Simulation summary

compound  case  functional  remark  log10 of the reaction probability per collision from the gas (300 °C, if the layer doesn't block it)
the reaction NH3* → NH2* + H* on Mo(110) precovered with 2.9 (CH3)3CN per nm²  1.75 nm² cell  harmonic transition-state theory on RPBE//rev-vdW-DF2  any barrier to entering the layer is left out  -8.1